First-principles data

Ba3CdSn4O12 in Pmm2; MACE-MPA-0 (machine-learned potential); lowest optical phonon at the zone centre (negative if imaginary): -100.7 cm⁻¹
Sr$_2$ZrRuO$_6$ in P4/mmm; MACE-MPA-0 (machine-learned potential) (remark: not the ground state); lowest optical phonon at the zone centre (negative if imaginary): -79.10 cm⁻¹
ordered AlAs$_{0.5}$Sb$_{0.5}$ in P$\bar{4}$m2; vdW-DF-cx; lowest optical phonon at the zone centre (negative if imaginary): 75.40 cm⁻¹
LiPd$_2$As in Fm$\bar{3}$m; PBE+rVV10L; lowest optical phonon at the zone centre (negative if imaginary): 106.2 cm⁻¹
In$_2$Ga$_4$AlP$_7$ in Imm2; PET-OMat-S+D3(BJ) (machine-learned potential); lowest optical phonon at the zone centre (negative if imaginary): 48.91 cm⁻¹
K2SnF4 in I4/mmm; MACE-MPA-0 (machine-learned potential); lowest optical phonon at the zone centre (negative if imaginary): -159.7 cm⁻¹
ordered Ge$_{0.5}$Si$_{0.5}$S$_2$ in P$\bar{4}$m2; PBE+D3(BJ); lowest optical phonon at the zone centre (negative if imaginary): 44.02 cm⁻¹; mean electronic relative permittivity: 5.771; long-wavelength refractive index (mean over directions): 2.402
TaV2Si3C6 in P3m1; PET-MAD-S 1.6 (machine-learned potential); lowest optical phonon at the zone centre (negative if imaginary): 76.87 cm⁻¹
Ti2Ta3C3Sn2 in P3m1; PET-OMat-S (machine-learned potential); lowest optical phonon at the zone centre (negative if imaginary): -47.85 cm⁻¹
CdHg$_4$ZnSe$_6$ in Cm; Stillinger-Weber (force field); lowest optical phonon at the zone centre (negative if imaginary): 52.03 cm⁻¹
As$_4$P$_3$Cl$_3$ in Pc; PBE+D3(BJ); lowest optical phonon at the zone centre (negative if imaginary): 22.78 cm⁻¹
chalcopyrite lithium indium selenide; MACE-MPA-0 (machine-learned potential); lowest optical phonon at the zone centre (negative if imaginary): 60.37 cm⁻¹
B2 nickel monoaluminide, under uniaxial strain of +2.4% in the [001] direction; DFT-PBE; lowest optical phonon at the zone centre (negative if imaginary): 292.7 cm⁻¹
PbCaO$_2$ in P$\bar{6}$m2; MACE-MPA-0 (machine-learned potential); lowest optical phonon at the zone centre (negative if imaginary): 84.65 cm⁻¹
Fe4CoPd2Ni in R3m; MACE-MPA-0 (machine-learned potential); lowest optical phonon at the zone centre (negative if imaginary): 73.62 cm⁻¹
Sb2Te3 in R-3m, -3% biaxial strain in the (0001) plane; DFT (LDA); lowest optical phonon at the zone centre (negative if imaginary): 51.92 cm⁻¹
ordered Al$_{0.5}$In$_{0.5}$N in R$\bar{3}$m; MACE-MPA-0 (machine-learned potential); lowest optical phonon at the zone centre (negative if imaginary): 155.9 cm⁻¹
alpha-tin, uniaxial strain ∥ [001]: +1.6%, transverse dimensions constant; GFN1-xTB (tight binding); lowest optical phonon at the zone centre (negative if imaginary): 209.9 cm⁻¹
Ba$_2$HfPbO$_6$ in P4/mmm, +2% equibiaxial strain in (001); PET-MAD-S 1.6+D3(BJ) (machine-learned potential); lowest optical phonon at the zone centre (negative if imaginary): 68.68 cm⁻¹
NaRhPtBi in F$\bar{4}$3m; MACE-MPA-0 (machine-learned potential); lowest optical phonon at the zone centre (negative if imaginary): 80.22 cm⁻¹
cubic perovskite potassium nickel trifluoride in Pm$\bar{3}$m, (001)-plane biaxial strain: +1.5%, cell clamped out of plane; DFT-r2SCAN (remark: not the ground state); lowest optical phonon at the zone centre (negative if imaginary): 129.4 cm⁻¹
Na$_3$Au in Fm$\bar{3}$m; DFT (LDA); lowest optical phonon at the zone centre (negative if imaginary): 88.20 cm⁻¹
Pb$_2$SbBr in P3m1, in the Pb$_2$SbI lattice; DFT-PBEsol; lowest optical phonon at the zone centre (negative if imaginary): 43.51 cm⁻¹
Ga$_2$AlP$_3$ in P3m1; DFT-PBEsol; lowest optical phonon at the zone centre (negative if imaginary): 70.53 cm⁻¹
InAl$_2$AsP$_2$ in Cm; PET-OMAD-S (machine-learned potential); lowest optical phonon at the zone centre (negative if imaginary): 72.56 cm⁻¹
alpha-LiFeO2-type lithium indium oxide, +1.2% equibiaxial strain in (001); DFT-PBEsol; lowest optical phonon at the zone centre (negative if imaginary): 138.8 cm⁻¹; mean electronic relative permittivity: 4.474; long-wavelength refractive index (mean over directions): 2.115; birefringence (extraordinary less ordinary index): -0.023
AlB2-type yttrium diboride, +1% equibiaxial strain in (0001); DFT-r2SCAN; lowest optical phonon at the zone centre (negative if imaginary): 349.7 cm⁻¹
D019 Mg$_3$Sn; DFT-PBEsol; lowest optical phonon at the zone centre (negative if imaginary): 78.40 cm⁻¹
TiNbNO$_3$ in P2$_1$; MACE-MPA-0 (machine-learned potential); lowest optical phonon at the zone centre (negative if imaginary): 107.4 cm⁻¹
Sc$_2$LuAlO$_6$ in P$\bar{6}$m2; DFT-PBEsol; lowest optical phonon at the zone centre (negative if imaginary): -150.2 cm⁻¹; mean electronic relative permittivity: 4.409; long-wavelength refractive index (mean over directions): 2.100; birefringence (extraordinary less ordinary index): -0.095
geikielite (MgTiO3) in R-3; rev-vdW-DF2; lowest optical phonon at the zone centre (negative if imaginary): 234.6 cm⁻¹
LiNbSe$_3$ in C2/m; SevenNet-l3i5 (machine-learned potential) (remark: doubtful: it relaxed to a cell whose proportions differ from the given one's by over 8%); lowest optical phonon at the zone centre (negative if imaginary): 29.80 cm⁻¹